Calculated properties

MACE-MPA-0 (machine-learned potential) predicts that VBC (P-6m2) (+1.2% biaxial strain parallel to (11-20)) has an average volume per atom of 8 Å3/atom.
SevenNet-l3i5 (machine-learned potential) predicts that ScInGa₂O₆ (R3) has an average volume per atom of 11 Å3/atom.
PET-OMat-S+D3(BJ) (machine-learned potential) gives Mo2SSe3 (P3m1) an average volume per atom of 19 Å3/atom.
DFT (PBEsol) predicts that PbSnSe₂ (R-3m) (+2.4% axial strain in the [11-20] direction) has an average volume per atom of 28 Å3/atom.